CaTiO3 [P4/mbm, tetragonal] was studied in mBJ, where its absorption edge at α = 10 μm⁻¹ equals 3.708 eV, its reflectance at 589 nm equals 15.83 %, its index of refraction at 589 nm equals 2.321, its imaginary refractive index (589 nm) equals 0.000, its index of refraction at 193 nm equals 1.621 and its imaginary refractive index (193 nm) equals 1.097. Experiment gives CaTiO3 (perovskite, Pnma) a refractive index of 2.38 (at 589 nm, single value).